B3LYP-D4/C-PCM with 12 explicit outer waters gives the aqueous species Ge(HPO4)(H2PO4)(OH)3(H2O)²⁻ (octahedral, singlet, ligand bound by 2 phosphoryl O, protonated at phosphoryl O ×3; ligand, in any protonation state: phosphate) an average distance from germanium to the bound phosphoryl oxygen of 1.913 Å, a mean Ge–OH bond distance of 1.870 Å, a Ge–water bond distance (avg.) of 2.030 Å, a number of H-bonds donated by the solute to the outer waters of 3 and a number of hydrogen bonds accepted from outer-sphere water molecules of 12.